Calculated properties

[r²SCAN+rVV10] Er-substituted AlN in the zinc blende structure, with an Er cation site fraction of 4.17%, σ = 0, single SQS configuration, Al46Er2N48 (remark: not checked against measurements): a-axis lattice constant = 4.400 Å
[r²SCAN] Sc-substituted polar orthorhombic Hf0.25Zr0.75O2 with Sc on 6.25% of cation sites and 1.56% of the O sites vacant to compensate it, σ = 0, single SQS configuration, Zr23Hf7Sc2O63 (remark: not checked against measurements): a-axis lattice constant = 5.268 Å, lattice constant b = 5.061 Å, c = 5.098 Å
[LDA] rutile cell of 8 TiO2 formula units in which 2 Sc and 2 Ta occupy Ti sites, lowest arrangement found, stress-free, space group Imma, the ideal rutile cell's axes a ≤ b (remark: not checked against measurements): a-axis lattice constant = 4.630 Å, lattice parameter b = 4.630 Å, lattice constant c = 3.022 Å, volume per f.u. = 32.39 Å³, largest cell-angle deviation Δθ_max from 90° = 0.6 degrees
[HSE] wurtzite-structure GaN containing 4.17 at.% zinc and 4.17 at.% tin relative to total cations, σ = 0, single SQS configuration, Ga44Zn2Sn2N48 (remark: not checked against measurements): a-axis lattice constant = 3.201 Å, c = 5.201 Å
[r²SCAN+rVV10] perovskite SrTiO3 with 2 substitutional Na_Sr and 1 V_O in 4 formula units, stress-free monoclinic Cm phase, most stable ordering found, pseudocubic frame with a ≤ b ≤ c (remark: not checked against measurements): a-axis lattice constant = 3.730 Å, lattice parameter b = 3.919 Å, lattice constant c = 4.027 Å, volume per f.u. = 58.79 Å³, avg. ∠M–X–M (X = anion linking MX₆ octahedra) = 157.0 degrees, largest cell-angle deviation Δθ_max from 90° = 3.0 degrees
[RPBE] Li (elemental lithium) (No. 225): cell parameter a = 4.3824 Å [lab value: a = 4.388 Å (γ, cF4, cold worked below 72 K)]
[r²SCAN] polar orthorhombic (Pca21) Hf0.5Zr0.5O2 with Sr on 3.12% of the cation sites and compensating vacancies on 1.56% of the O sites, (001) film at +2% biaxial strain, one quasi-random Zr16Hf15SrO63 cell (remark: not checked against measurements): a-axis lattice constant = 5.383 Å, lattice constant b = 5.158 Å, c = 5.047 Å
[r²SCAN] compositionally disordered face-centered cubic Cu0.5Pt0.5: lattice parameter (a) = 3.786 Å, average Cu-Cu bond length, d_avg = 2.645 Å, ⟨d(Cu-Pt)⟩ = 2.670 Å, average Pt-Pt bond length, d_avg = 2.728 Å
[LDA] anatase TiO2 with 2 Ga for Ti and 1 Mo for Ti in 8 formula units, lowest arrangement found, stress-free, space group Cm, the ideal anatase cell's axes a ≤ b (remark: not checked against measurements): a-axis lattice constant = 3.725 Å, lattice parameter b = 3.744 Å, lattice constant c = 9.622 Å, volume per f.u. = 33.55 Å³, largest cell-angle deviation Δθ_max from 90° = 0.2 degrees
[LDA] Tm-substituted polar orthorhombic Hf0.5Zr0.5O2 with Tm on 18.8% of cation sites and 4.69% of the O sites vacant to compensate it, σ = 0, single SQS configuration, Hf13Zr13Tm6O61 (remark: not checked against measurements; the polar phase is strongly distorted): a-axis lattice constant = 5.183 Å, lattice constant b = 5.043 Å, c = 5.081 Å
[r²SCAN+rVV10] rutile TiO2 with 2 Sc for Ti and 1 O vacancy in 8 formula units, lowest arrangement found, (001) film at +2% biaxial strain, space group Imm2, the ideal rutile cell's axes a ≤ b (remark: not checked against measurements): a-axis lattice constant = 4.733 Å, lattice parameter b = 4.733 Å, lattice constant c = 3.018 Å, volume per f.u. = 33.74 Å³, largest cell-angle deviation Δθ_max from 90° = 3.5 degrees
[r²SCAN+rVV10] 180° DW on (11-20) in wurtzite-type Al0.833Y0.167N, armchair inversion domain wall, one random 240-site supercell: single-domain lattice parameter a = 3.226 Å, c (single domain) = 5.073 Å